{"compound": "Ba2S3SeTi", "space_group": "No. 71", "system": "(010) surface plane, 4.9 Å thick layer", "method": "r2SCAN", "electron affinity [eV]": 3.24}
{"compound": "AsBaFMg", "space_group": "No. 129", "system": "(100) surface plane, 8.7 Å thick layer", "method": "HSE06", "electron affinity [eV]": 2.16}